Calculated properties

| crystal | space group | case | method | remark | result | observed |
|---|---|---|---|---|---|---|
| Ru8CuAl | P2/m | - | r2SCAN meta-GGA | - | net spin moment 0.00 μB per atom | - |
| Ta3HfCs2O9F3 | No. 198 | - | r2SCAN meta-GGA | - | elastic shear modulus 59 GPa; elastic modulus 147 GPa | - |
| Ir3Ni7 | No. 12 | - | r2SCAN meta-GGA | - | elastic shear modulus 108 GPa; elastic modulus 282 GPa | - |
| tetragonal NbLaO4 | - | - | r²SCAN+rVV10 | - | net spin moment 0.00 μB per atom | - |
| PtPd3CsTe2 | No. 38 | - | r2SCAN meta-GGA | - | D_calc 8.46 g/cm3; E_compound − E_competing phases 57 meV atom⁻¹; cohesive energy per atom 3.77 eV/atom; electronic DOS g(E_F) 0.49 per eV per atom | - |
| ordered InAs0.5P0.5 | No. 33 | - | the study of doping limits (r²SCAN, against HSE06's band edges) | - | n-type doping limit below the CBM -1.04 eV; p-type doping limit above the VBM -0.55 eV | - |
| VTlO3 | No. 2 | - | r2SCAN meta-GGA | - | mean atomic volume 17.4 Å^3/atom | - |
| Ga12SrO19 magnetoplumbite | - | - | HSE06 hybrid DFT | - | net spin moment 0.00 μB per atom | - |
| Cu3Ir5Sc8Ba2 | No. 139 | (001) surface plane | r2SCAN meta-GGA | - | electron work function 2.40 eV | - |
| Ti3MgN4 | No. 65 | (201) surface plane | r2SCAN meta-GGA | on (201), next to N and Ti | E_a(H2* dissociation, r2SCAN) 0.69 eV; dissociative adsorption barrier of gas-phase H2 (r2SCAN) 0.62 eV; E_ads(dissociated H2, adjacent fragments, r2SCAN) 0.39 eV; transition-state (TS) energy for H2 splitting at the r2SCAN level 0.62 eV | - |
| Sc2Fe3Co | P63/mmc | - | r2SCAN meta-GGA | - | bulk modulus K 123 GPa | - |
| Sn2Sc8BaTe8 | No. 63 | - | r2SCAN meta-GGA | - | mean atomic volume 28.1 Å^3/atom | - |
| CuGeAsS | Pca21 | - | the study of doping limits (r²SCAN, against HSE06's band edges) | - | n-type doping limit below the CBM 0.21 eV | - |
| WFeN2 | No. 194 | (0001) surface plane | r2SCAN meta-GGA | - | surface energy 2.19 J m-2 | - |
| ordered Cs0.25Na0.25Li1.5Si2O5 | No. 6 | - | HSE06 hybrid DFT | - | calculated E_gap 6.00 eV | - |
| La2O3 | No. 167 | - | HSE06 hybrid DFT | - | calculated E_gap 5.16 eV | La2O3 (P-3m1): band gap 6.0 eV |